DFT results

DFT-PBEsol run on zinc-blende AlAs (F-43m), +1.5% biaxial strain in the (110) plane finished: lowest optical phonon at the zone centre (negative if imaginary) = 342.2 cm⁻¹
DFT-r2SCAN run on tetragonal CuRuTa2 (I4/mmm, No. 139) finished: lowest optical phonon at the zone centre (negative if imaginary) = 112.0 cm⁻¹